Sn3PtSe8 in P-3m1, neutral Se vacancy (site 2 of 4), 36-atom cell / LDA (remark: doubtful) / total spin moment m_s of the cell: 0.021 Bohr magnetons
trigonal ordered Ge1.5Si1.5N4 in P31c, Al_Ge, 1 in 6 / r²SCAN (remark: doubtful: the moment doesn't fit the electron count, so bands are partly filled on this k-mesh) / total spin moment m_s of the cell: 0.511 Bohr magnetons / max. atomic spin moment m_s: 0.198 Bohr magnetons
tetragonal As2In3P in I-4m2, neutral As_i, under -1.5% of biaxial strain in the (001) plane, 30-atom cell / GGA-PBEsol (remark: doubtful: the moment doesn't fit the electron count, so bands are partly filled on this k-mesh) / total spin moment m_s of the cell: 0.750 Bohr magnetons / max. atomic spin moment m_s: 0.147 Bohr magnetons
orthorhombic Na6AuCuO4 (sodium gold copper oxide) in Cmmm, neutral v_Cu, 48-atom cell / RPBE / total spin moment m_s of the cell: 0.983 Bohr magnetons / max. atomic spin moment m_s: 0.332 Bohr magnetons